DFT results

r2SCAN run on Sn5Ge5Si2 [Pm], Sb substitutional on Ge (SbGe) (next to 2 Ge and 2 Sn), substitution level 1/10 (remark: doubtful) finished: substitution energy = 0.43 eV
r2SCAN+rVV10 run on lanthanum orthoniobate [I41/a], Ru substitutional on Nb (RuNb), substitution level 1/8 finished: substitution energy = 8.08 eV
PBEsol run on HfWSi [Pnma], C substitutional on Si (CSi), substitution level 1/8 finished: substitution energy = 2.17 eV
LDA run on BeHgZn2S4 [R3m], Cd substituting for Zn (site 2 of 2), 1 in 8 (remark: doubtful: it includes the strain energy of another functional's geometry) finished: substitution energy = 0.63 eV
r2SCAN+D3(BJ) run on Ti2Sn3Se10 [P-1], Ge substitutional on Sn (GeSn) (site 2 of 2), substitution level 1/6 finished: substitution energy = 0.79 eV
PBEsol run on B2 TiRu [Pm-3m], Y substituting for Ru, 1 in 16 finished: substitution energy = 4.04 eV
rev-vdW-DF2 run on W2Mo2S7Te [Pm], Bi substituting for Mo (next to 5 S and 1 Te), 1 in 4 (remark: doubtful: it includes the strain energy of another functional's geometry) finished: substitution energy = 5.89 eV
N12 run on CaIrP [P213], Au substitutional on Ir (AuIr), substitution level 1/8 finished: substitution energy = 0.83 eV
r2SCAN+D3(BJ)-ATM run on Pt2CuAl [P4/mmm], Ga substitutional on Cu (GaCu), substitution level 1/8 finished: substitution energy = -0.54 eV
r2SCAN run on CrWCN [P3m1], O substituting for N, 1 in 9 (remark: doubtful: the cells may be in different spin or electronic states, so their differences needn't come from the stated change) finished: substitution energy = -2.35 eV
PET-OMat-S (machine-learned potential) run on Ga6N2P3As [P3m1], Se substitutional on As (SeAs), substitution level 1/4 finished: substitution energy = -0.41 eV
r2SCAN+SOC run on LaRhPdGa2 [I-4m2], Ge substituting for Ga, 1 in 10 (remark: doubtful: it includes the strain energy of another functional's geometry) finished: substitution energy = -0.11 eV